Computed values

According to B3LYP-D4/C-PCM, the third transition state for Ge–O bond cleavage in Ge(OH)$_{3}$-OGe(OH)$_{3}$ (GeO$_{2}$ cluster model) by H$_{3}$PO$_{4}$ in water (2 further explicit waters, etchant at 1 mol/L, associative path; at this point: Ge-O breaks) has a Ge-O distance (bond to the leaving group) of 2.573 Å and a magnitude of the imaginary frequency of 65 cm-1.